Simulation summary

formula; space group; system; method; IP [eV]
BeCu2GeS4; No. 121; (001) surface plane, a half-occupied layer of Cu termination above 2 S, from the bulk band edges; HSE; 5.0
PtVO4; I41md; (100) surface, ending in O over PtVO2, from the bulk band edges; r²SCAN; 6.2
GaTi2V2Se8; Imm2; (110) surface, ending in 4 Se over TiV, from the bulk band edges; r²SCAN; 5.5
KNaCuSi4O10; P-1; (001) surface, ending in 2 O over NaCu, from the bulk band edges; r²SCAN; 6.6
Bi2Ge2O7; C2/m; (110) surface, ending in O over O and Bi, from the bulk band edges; HSE; 6.9
AgAlHg2Te4; No. 121; (110) surface plane, Te termination above 2 Hg, from the bulk band edges; HSE; 5.5
dolomite-type B2CaO6Sn; -; (01-12) surface plane, a half-occupied layer of O termination above B, O, a half-occupied layer of O and CaSn, from the bulk band edges; r²SCAN; 8.1
aluminium orthovanadate (AlVO4); No. 82; (100) surface plane, a half-occupied layer of O termination above O, from the bulk band edges; HSE; 9.7
BeO4Zn3; No. 31; (100) surface plane, ZnBeO2 termination above O, from the bulk band edges; r²SCAN; 6.7
P6Sb4Se18; No. 14; (100) surface plane, 2 Se termination above Se, from the bulk band edges; r2SCAN+rVV10; 5.6
O6SbSr2Y; No. 148; (01-12) surface plane, O termination above 2 Sr, from the bulk band edges; HSE; 5.4
Fe3S4Tl2; No. 72; (123) surface plane, 2 Fe termination above Fe, from the bulk band edges; r²SCAN; 4.3
NaMgAs; P4/nmm; (101) surface, ending in Na over Mg, from the bulk band edges; HSE; 3.7
delafossite copper tantalum nitride; -; (01-15) surface plane, a half-occupied layer of Cu termination above TaN2, from the bulk band edges; r²SCAN; 4.6
AlAsCdSe; No. 160; (11-20) surface plane, AlAsCdSe termination above AlAsCdSe, from the bulk band edges; r2SCAN+rVV10; 5.7
AgCdCuS4Si; No. 82; (112) surface plane, S termination above 2 S, from the bulk band edges; HSE; 6.5
tricalcium tungstate (Ca3WO6); No. 14; (010) surface plane, O termination above O and CaO, from the bulk band edges; r²SCAN; 6.6
NiSi3P4; I-42m; (001) surface, ending in half a plane of NiSi over 2 P, from the bulk band edges; HSE; 4.8
Cl7Cu2Rb3; No. 68; (001) surface plane, 2 Cl termination above Rb3Cu2Cl3, from the bulk band edges; r2SCAN+rVV10; 6.5
Cs2GeCl6; Fm-3m; (331) surface, ending in 2 Cl over CsCl, from the bulk band edges; r2SCAN+rVV10; 7.3
YAB (YAl3(BO3)4); R32; (11-23) surface, ending in O over half a plane of O, Y (out of YO), half a plane of B, half a plane of O, half a plane of O, AlBO (out of Al2BO), O (out of 3 O) and O, from the bulk band edges; HSE; 8.4
CuIn2AsTe2; I-4m2; (001) surface, ending in half a plane of Cu over Te, from the bulk band edges; r2SCAN+rVV10; 4.7
Ca4ZrN4; P-1; (2-21) surface, ending in Ca4ZrN4 over Ca4ZrN4, from the bulk band edges; r²SCAN; 2.8
Ag2As2BaCa; No. 164; (10-11) surface plane, a half-occupied layer of Ca termination above Ag, from the bulk band edges; HSE; 2.6
Be2Si2As3P; C2; (110) surface, ending in half a plane of As over Be, from the bulk band edges; r²SCAN; 5.0
Y3MoO7; C2221; (110) surface, ending in half a plane of O over 2 O, 2 Y, 2 Y, 2 O, 2 O and 3 O, from the bulk band edges; HSE; 5.4
B6HfO18Sr7; No. 148; (31-42) surface plane, 2 O termination above O and BO, from the bulk band edges; r²SCAN; 5.8
AgGaSSe; No. 9; (11-1) surface plane, Ag termination above S, from the bulk band edges; HSE; 5.9
Ag2In2Se3Te; No. 5; (110) surface plane, Te termination above In, from the bulk band edges; HSE; 5.7
MgHg2CdTe4; I-42m; (110) surface, ending in MgCdTe2 over Hg2Te2, from the bulk band edges; HSE; 5.5
hafnium(IV) silicate (HfSiO4); No. 141; (110) surface plane, 2 O termination above HfSi, from the bulk band edges; r²SCAN; 8.6
Ca3Mg2Cu2Sb4; P-3m1; (10-10) surface, ending in half a plane of Ca over MgCuSb2, from the bulk band edges; r2SCAN+rVV10; 2.4